formula; system; method; remark; result
amorphous Ga-Zn oxide (Ga:Zn = 5:1); "Ga atom (neighbours O at 1.81, 1.86, 1.94 and 2.18 Å; H at 1.68 Å; nearest metal Ga at 2.95 Å; 1.68 Å from the defect) at an O vacancy holding two H (charge +2; as one H on metal and a hydroxyl; the missing O was bonded to 3 Ga; nearest metals Ga at 1.9 Å, Ga at 2.0 Å, Ga at 2.1 Å, Zn at 3.0 Å and Ga at 3.1 Å)"; HSE06 on r²SCAN geometries; "such values missed their lab check; a learned potential made the glass"; "quadrupole coupling C_Q of ⁷¹Ga -27.3 MHz; field-gradient asymmetry η 0.23"
Ga2O3 with an amorphous structure; "Ga atom (bonded to 5 O; 3.06 Å from the defect) at an O vacancy holding one H (charge -1; as H on metal; the missing O was bonded to 3 Ga; nearest metals Ga at 1.9 Å, Ga at 1.9 Å, Ga at 2.0 Å, Ga at 2.6 Å and Ga at 3.2 Å)"; HSE06 on r²SCAN geometries; "such values missed their lab check; a learned potential made the glass; metals trap two of the electrons"; quadrupole coupling C_Q of ⁷¹Ga -16.2 MHz
amorphous In-Ga-O with In:Ga = 1:1; "Ga atom (bonded to 5 O; 3.39 Å from the defect) at an O vacancy holding one H (charge +1; as H on metal; the missing O was bonded to 1 In and 2 Ga; nearest metals Ga at 1.6 Å, In at 2.2 Å, Ga at 2.8 Å, In at 3.4 Å and Ga at 3.6 Å)"; r²SCAN; "such values missed their lab check; a learned potential made the glass; includes a lasting rearrangement of the glass"; "quadrupole coupling C_Q of ⁷¹Ga 18.8 MHz; field-gradient asymmetry η 0.75"
amorphous Ga-Zn oxide (Ga:Zn = 2:1); "Ga atom (bonded to 5 O; to 4 O without the defect; 3.91 Å from the defect) at interstitial H (charge -1; as a hydroxyl; nearest metals Ga at 2.4 Å, Zn at 2.5 Å, Ga at 2.7 Å, Zn at 2.8 Å and Ga at 2.9 Å)"; HSE06 on r²SCAN geometries; "such values missed their lab check; a learned potential made the glass; metals trap two of the electrons; includes a lasting rearrangement of the glass"; quadrupole coupling C_Q of ⁷¹Ga 12.2 MHz
amorphous In-Ga-O with In:Ga = 1:2; Ga atom (bonded to 5 O at 1.91 to 2.03 Å), pristine, quenched model 3; LAK on r²SCAN geometries; "such values missed their lab check; a learned potential made the glass"; quadrupole coupling C_Q of ⁷¹Ga 15.7 MHz
a-In–Ga–Zn–O with cation ratio In:Ga:Zn = 1:4:1; "Ga atom (bonded to 5 O; 3.91 Å from the defect) at an O vacancy (charge 0; the missing O was bonded to 1 In and 3 Ga; nearest metals Ga at 1.5 Å, Ga at 2.0 Å, Ga at 2.4 Å, In at 2.5 Å and Ga at 3.2 Å)"; LAK on r²SCAN geometries; "such values missed their lab check; a learned potential made the glass"; quadrupole coupling C_Q of ⁷¹Ga -15.6 MHz
amorphous In-Ga-O with In:Ga = 1:5; Ga atom (bonded to 5 O at 1.86 to 2.05 Å), pristine, quenched model 3; LAK on r²SCAN geometries; "such values missed their lab check; a learned potential made the glass"; quadrupole coupling C_Q of ⁷¹Ga -15.1 MHz
a-In–Ga–Zn–O with cation ratio In:Ga:Zn = 2:3:1; "Ga atom (bonded to 4 O; 3.89 Å from the defect) at an O vacancy holding one H (charge +1; as H on metal; the missing O was bonded to 2 In, 1 Ga and 1 Zn; nearest metals Ga at 2.1 Å, In at 2.2 Å, Zn at 2.3 Å, In at 2.9 Å and Ga at 3.5 Å)"; r²SCAN; "such values missed their lab check; a learned potential made the glass"; "quadrupole coupling C_Q of ⁷¹Ga 10.8 MHz; field-gradient asymmetry η 0.86"
amorphous Ga-Zn-O with Ga:Zn = 1:1; "Ga atom (bonded to 5 O; 3.24 Å from the defect) at an O vacancy (charge 0; the missing O was bonded to 1 Ga and 3 Zn; nearest metals Zn at 1.6 Å, Zn at 1.6 Å, Zn at 1.9 Å, Ga at 2.2 Å and Ga at 3.2 Å)"; r²SCAN; "such values missed their lab check; a learned potential made the glass"; "quadrupole coupling C_Q of ⁷¹Ga -23.4 MHz; field-gradient asymmetry η 0.38"